Simulation summary

[r2SCAN+rVV10] diamond(111) covered with H, neutral S atom on C's site, surface supercell of 0.88 nm² (remark: a carrier lies partly on the slab's underside; its electronic state is in doubt): mean length of the S atom's bonds to the host in the fourth atomic layer = 1.71 angstrom, mean length of the S atom's bonds to the host (in the eighth atomic layer) = 1.71 Å